At the HSE06 hybrid DFT level, the gold-fluorine pair (Au_{Si}–F_{i}) in diamond cubic elemental silicon (Fd-3m) (charge 0, spin 1, about Cs symmetry, nucleus: Si with 4 Si at 2.34 to 2.36 Å, 3.74 Å from the atom with the most spin) (remark: the ground state is unsure) shows a net spin on the atom (in its Voronoi cell) of 0.043 electrons, a net s spin on the atom (in its PAW sphere) of 0.004 electrons, a net p spin on the atom (in its PAW sphere) of 0.015 electrons and a net d spin on the atom (in its PAW sphere) of 0.001 electrons.
According to DD-PBE0 on HSE06 geometries, the tantalum interstitial (Ta_{i}) in monoclinic hafnium dioxide (charge -2, spin 1/2, about C1 symmetry, nucleus: Hf with 7 O at 2.11 to 2.27 Å, 3.23 Å from the atom with the most spin) (remark: this charge is never the stable one) has a net spin on the atom (in its Voronoi cell) of 0.092 electrons.
According to PBEsol on HSE06 geometries, Ni on Si's site in 4H-SiC (P63mc) (4H polytype, charge -2, spin 1, on the hexagonal site of Si, about C3v symmetry, nucleus: Ni with 4 C at 2.01 to 2.03 Å, part of the defect and with the most spin) has a net spin on the atom (in its Voronoi cell) of 1.121 electrons.